Calculated properties

r2SCAN with HSE06 band edges run on BaTi₄O₉ in Pmmn, no. 59, titanium vacancy defect, Wyckoff site 4e at 0.25, 0.54, 0.69, growth conditions giving the lowest defect formation energy finished: formation energy with Fermi level at valence band top (charge +2) = 2.69 eV, formation energy with Fermi level at valence band top (charge +1) = 3.20 eV, formation energy with Fermi level at valence band top (charge 0) = 4.43 eV, formation energy with Fermi level at valence band top (charge -1) = 6.27 eV, formation energy with Fermi level at valence band top (charge -3) = 10.87 eV, formation energy with Fermi level at valence band top (charge -4) = 12.48 eV